Computed values

Hf5Ga2C3 (space group C2/m), B-on-C substitution (site 2 of 2), 1 in 9 / r2SCAN / near-Fermi-level density of states (DOS, window half-width ≈ 0.4 eV): 0.262 states/eV per atom
Cu3AsS4 (space group P-43m), Li substituting for As, 1 in 8 / optB88-vdW (remark: doubtful: it includes the strain energy of another functional's geometry) / energy of substitution: -0.99 eV
Ge3Zr2TiO9 (space group P3), Ga substituting for Ge (site 2 of 3), 1 in 9 / PBEsol / calculated energy gap between occupied and unoccupied states: 0.660 eV
Co5NiCu (space group R3m) / PBEsol / total magnetic moment per atom: 1.25 μB/atom
KNaPdS2 (space group Cmc21) / r2SCAN / average electron effective mass: 0.77 m0
Sr2Ir5Ge4 (space group Fmmm), neutral vacant Ir site (site 2 of 3), 33-atom cell, from the pure elements / PBEsol / defect formation energy: 1.02 eV
CdHgOSe (space group Pca21), Cu substituting for Hg, 1 in 8 / SevenNet-0 (machine-learned potential) / energy of substitution: -0.23 eV
La3Au2Ag3 (space group P-62m), (10-10)-oriented surface, 19.3 Å film / r2SCAN / surface energy: 1.12 J/m²
Pd8AgZn2 (space group C2/m), (100)-oriented surface, 19.6 Å film / r2SCAN+SOC (remark: doubtful: it includes the strain energy of another functional's geometry) / surface energy: 1.69 J/m²
AlGeTe3 (space group Cmc21), sheet, 1 layer / vdW-DF2 (remark: doubtful: it includes the strain energy of another functional's geometry) / ΔH_f: -0.14 eV/atom
MgCN2 (space group R-3m), (11-20) surface, 9.8 Å film / PET-OMat-S (machine-learned potential) / surface energy: 0.67 J/m²
Ba2RuAlO6 (space group Fm-3m) / MACE-MPA-0 (machine-learned potential) (remark: not the ground state) / ΔH_f: -2.36 eV/atom
GaAl2N2P (space group P3m1), (11-20) surface, 5.0 Å film / r2SCAN+D3(BJ) / surface energy: 1.29 J/m²
TiHf2NbO8 (space group Cmmm), neutral vacant O site (next to 2 Hf and 1 Ti), 24-atom cell, from the pure elements / r2SCAN (remark: doubtful) / defect formation energy: 7.11 eV
TaCo2Ni (space group I-4m2), (100)-oriented surface, 9.0 Å film / vdW-DF-cx / vacuum work function: 4.21 eV
Au6In (space group P4/mmm), Ga substituting for In, 1 in 4 / HSE06 (remark: doubtful) / near-Fermi-level density of states (DOS, window half-width ≈ 0.4 eV): 0.271 states/eV per atom
CoIn (space group P6/mmm), Ga substituting for In (site 2 of 2), 1 in 18 / PBEsol / lattice parameter along the a axis: 5.165 Å / unit-cell parameter c: 4.301 Å / average distance from the dopant site to its 6 nearest neighbors: 2.539 Å / relative change in volume per atom: -1.070 %
SrMn2Ge2 (space group I4/mmm) / PBEsol (remark: doubtful: it relaxed to a cell whose proportions differ from the given one's by over 8%) / near-Fermi-level density of states (DOS, window half-width ≈ 0.4 eV): 0.603 states/eV per atom / spin polarisation in the vicinity of the Fermi level: -33.84 % / largest atomic spin magnetic moment: 2.206 Bohr magnetons
cubic La2O3 (space group Ia-3), W substituting for La (site 1 of 2), 1 in 16 / PBEsol / calculated largest E_g near the Fermi energy: 2.908 eV / calculated energy gap between occupied and unoccupied states: 0.000 eV [experiment: La2O3 (C-form, Ia-3): optical gap = 5.6 eV (film, onset of strong absorption, UV absorption edge)]
dreyerite (bismuth vanadate), Cd-on-Bi substitution, 1 in 6 / HSE06 (remark: doubtful: it includes the strain energy of another functional's geometry) / energy of substitution: 2.82 eV
CsPO2H2 (space group Pnma), (010)-oriented surface, 9.9 Å film / HSE06 / ionization potential: 6.38 eV
YAgAl4Ge2 (space group R-3m) / HSE06 / near-Fermi-level density of states (DOS, window half-width ≈ 0.2 eV): 0.162 states/eV per atom
Pb4CdTeSSe3 (space group Pm) / PBEsol / average bond length from S to its 6 closest atoms: 2.943 Å / average bond length from Te to its 6 closest atoms: 3.115 Å
CaAg3Ga2 (space group P6/mmm), neutral Ga on the Ag site, 36-atom cell / r2SCAN / near-Fermi-level density of states (DOS, window half-width ≈ 0.4 eV): 0.372 states/eV per atom